DFT results

According to PBEsol, a neutral missing Ge atom in Cr₆CdGe (chromium cadmium germanide) in Pm-3, No. 200 (pure-element reservoirs, 32-atom supercell) has an E_form of 3.53 eV.
At the r2SCAN level, a neutral Mg vacancy in Mg4SnSiO8 in F-43m (28-atom cell, from the pure elements) shows an E_form of 9.34 eV.
At the PBEsol+D3 level, a neutral N vacancy in LiNO3 in R-3c (40-atom cell, from the pure elements) (remark: doubtful: it includes the strain energy of another functional's geometry) shows an E_form of 3.32 eV.
At the optB88-vdW level, a neutral Sc-on-Ta antisite in ScTaB₄ (scandium tantalum boride) in Pmmm, No. 47 (pure-element reservoirs, 24-atom supercell) (remark: doubtful: it includes the strain energy of another functional's geometry) shows an E_form of -0.34 eV.
At the PBE level, a neutral missing Sc atom in ScNi₂Si₂ (scandium nickel silicide) in I4/mmm, No. 139 (pure-element reservoirs, 25-atom supercell) shows an E_form of 4.02 eV.
At the PBE level, a neutral Te-on-Sb antisite in HfSrSb₂Te₂ in P4mm, No. 99 (pure-element reservoirs, 24-atom supercell) shows an E_form of 0.04 eV.
At the PBE level, a neutral missing N atom (site 4 of 4) in ordered Sc₀.₈₇₅In₀.₁₂₅N in Cmmm, No. 65 (pure-element reservoirs, 32-atom supercell) shows an E_form of 3.55 eV.
At the PBE level, a neutral Hg-on-Mg antisite in HgMgS2 in P3m1 (36-atom cell, from the pure elements) shows an E_form of 2.61 eV.
At the SevenNet-0+D3(BJ) (machine-learned potential) level, a neutral Sc self-interstitial in Sc₂YInO₆ (scandium yttrium indium oxide) in R3, No. 146 (pure-element reservoirs, 40-atom supercell) shows an E_form of -0.03 eV.
At the PBEsol level, a neutral missing Hg atom (next to 3 Se and 1 Te) in Hg₂Cd₂Se₃Te in Pm, No. 6 (pure-element reservoirs, 32-atom supercell) shows an E_form of 1.85 eV.
At the PBEsol level, a neutral missing As atom in ordered NbAs₀.₅P₀.₅ in Imm2, No. 44 (-0.75% equibiaxial strain parallel to (001) ({001} of the underlying tetragonal lattice), 36-atom simulation cell, pure elements as reservoirs) shows an E_form of 3.92 eV.
At the rev-vdW-DF2 level, a neutral missing Se atom (site 4 of 4) in ordered Sn₀.₂₅Ge₀.₇₅Se in Pm, No. 6 (pure-element reservoirs, 32-atom supercell) shows an E_form of 2.23 eV.
According to MACE-MPA-0 (machine-learned potential), a neutral missing N atom (site 4 of 8) in ScB₇N₈ in Cm, No. 8 (pure-element reservoirs, 48-atom supercell) (remark: doubtful: it includes the strain energy of another functional's geometry) has an E_form of 5.55 eV.
According to PBEsol, a neutral Y interstitial in LaYCuO4 in I4mm (35-atom cell, from the pure elements) (remark: doubtful) has an E_form of -1.69 eV.
According to PET-OMat-S (machine-learned potential), a neutral interstitial Li atom in ordered CdS₀.₂Se₀.₈ in Imm2, No. 44 (pure-element reservoirs, 30-atom supercell) has an E_form of -0.87 eV.
According to SCAN, a neutral interstitial He atom in Ge₅C in P3m1, No. 156 (Ge-rich case, periodic cell with 24 atoms) (remark: doubtful: it includes the strain energy of another functional's geometry) has an E_form of 0.89 eV.
According to PBEsol, a neutral missing Sn atom (site 2 of 2) in SnGe₂ (tin germanide) in P3m1, No. 156 (Ge-rich case, periodic cell with 24 atoms) has an E_form of 1.91 eV.
According to r2SCAN, a neutral interstitial O atom in NbTaCN in P3m1, No. 156 (pure-element reservoirs, 36-atom supercell) has an E_form of -0.11 eV.
According to PET-OMat-S (machine-learned potential), a neutral missing S atom (next to 1 Ti and 2 Zr) in ordered Zr₀.₅Ti₀.₅S₂ in P2₁/m, No. 11 (pure-element reservoirs, 24-atom supercell) has an E_form of 1.86 eV.
According to MACE-MPA-0 (machine-learned potential), a neutral Si-on-Ni antisite in PdNiSi (palladium nickel silicide) in P31m, No. 157 (pure-element reservoirs, 27-atom supercell) has an E_form of 2.14 eV.
According to r2SCAN, a neutral Ge interstitial in Si3Ge5 in P-43m (32-atom cell, Si-rich) has an E_form of 4.56 eV.
At the optB88-vdW level, a neutral missing Re atom (site 1 of 2) in WRe₃B₈ (tungsten rhenium boride) in Cm, No. 8 (pure-element reservoirs, 24-atom supercell) (remark: doubtful: it includes the strain energy of another functional's geometry) shows an E_form of 5.20 eV.
According to PBEsol, a neutral missing Te atom (site 2 of 2) in Ge₇SeTe₆ in R3, No. 146 (pure-element reservoirs, 28-atom supercell) (remark: doubtful: a label or description may not fit the structure that was computed) has an E_form of 1.41 eV.
At the r2SCAN+D3(BJ)-ATM level, a neutral interstitial Li atom in ordered Al₀.₂₅In₀.₇₅P in P-43m, No. 215 (pure-element reservoirs, 32-atom supercell) shows an E_form of 0.50 eV.